LaLi3Sb2 (space group P-3m1, #164) | r2SCAN+rVV10 with independent particles and G0W0's gap, at 1064 nm | double refraction at 1064 nm (if that is longer than the direct-gap wavelength): 0.312 | real part of the refractive index at 1064 nm (provided the direct gap exceeds the photon energy): 4.15
yttrium pentaphosphide (space group P21/m, #11) | r2SCAN with independent particles and G0W0's gap, at 1064 nm | double refraction at 1064 nm (if that is longer than the direct-gap wavelength): 0.219 | real part of the refractive index at 1064 nm (provided the direct gap exceeds the photon energy): 3.45